Computed values

We ran r2SCAN+rVV10 shifted to the HSE06 gap on ordered Ba0.5Sr0.5Te in R-3m and found that its calculated absorption edge offset above Eg is 0.61 eV, its threshold energy for direct absorption of 10 per micrometer is 3.07 eV, its α_direct at λ = 589 nm is 0.00 per μm and its photovoltaic efficiency limit of a 0.5 μm film from direct optical transitions is 4.1 %.
When tetragonal AgI in P4/nmm is calculated with r2SCAN shifted to the HSE06 gap + spin-orbit coupling, the calculated absorption edge offset above Eg is 0.14 eV, the threshold energy for direct absorption of 10 per micrometer is 3.64 eV, the α_direct at λ = 589 nm is 0.00 per μm and the photovoltaic efficiency limit of a 0.5 μm film from direct optical transitions is 16.4 %.
When Cs5CuO2Se in P4/mmm is calculated with r2SCAN+rVV10 shifted to the HSE06 gap, the calculated absorption edge offset above Eg is 0.58 eV, the threshold energy for direct absorption of 10 per micrometer is 3.80 eV, the α_direct at λ = 589 nm is 0.00 per μm and the photovoltaic efficiency limit of a 0.5 μm film from direct optical transitions is 3.8 %.
When Na5Ni2(CO3)2(PO4)2 in Pm is calculated with r2SCAN+U shifted to the HSE06 gap, the calculated absorption edge offset above Eg is 0.01 eV, the threshold energy for direct absorption of 10 per micrometer is 1.24 eV, the α_direct at λ = 589 nm is 7.3 per μm and the photovoltaic efficiency limit of a 0.5 μm film from direct optical transitions is 29.7 %.